Q: What does LAK on r2SCAN geometries give for an O atom (bonded to 1 In, 1 Ga and 1 Zn; 2.72 Å from the defect) at interstitial H (charge -1; as a hydroxyl; nearest metals Ga at 2.4 Å, Zn at 2.6 Å, In at 2.8 Å, Zn at 3.3 Å and Zn at 3.4 Å) in low-density amorphous structure of InGaZnO$_4$ at 4.75 grams per cubic centimetre (remark: such values missed their lab check; a learned potential made the glass; metals trap two of the electrons, and in HSE06 such forms are almost never as stable as charge +1; includes a lasting rearrangement of the glass)?
A: The ¹⁷O quadrupolar coupling constant C_Q is 4.80 MHz.